Simulation summary

Q: What does r2SCAN give for Rb3K3Cd6As5P [P31m] (remark: doubtful: the gap is so narrow that the bands may be inverted)?
A: The hole effective mass (harmonic mean over directions) is 0.056 m_e.

Q: What does TASK give for BaSrZrMnO6 [F-43m, No. 216] (remark: not the ground state; doubtful)?
A: The hole effective mass (harmonic mean over directions) is 1.254 m_e.

Q: What does SCAN+rVV10 give for Sr2ZnNBi [P21/m] (remark: doubtful: the gap is so narrow that the bands may be inverted)?
A: The hole effective mass (harmonic mean over directions) is 0.054 m_e.

Q: What does optB88-vdW give for a two-dimensional (2D) nanosheet of Pb3CdSSe3 [Imm2, No. 44] (thickness of 2 layers)?
A: The hole effective mass (harmonic mean over directions) is 0.224 m_e.